Crystal  Symmetry  Case  Theory  Remark  Result
barium boride (BaB6)  Pm-3m, cubic  neutral missing B atom (V_B), 28-atom cell  DFT-PBEsol  doubtful  net μ_spin per cell 0.340 μ_B; highest spin moment of any atom 0.026 μ_B
intermetallic VPd2Au2  I4/mmm, tetragonal  (110) surface plane, 7.8 Å film  DFT-PBEsol  -  E_vac − EF 5.00 eV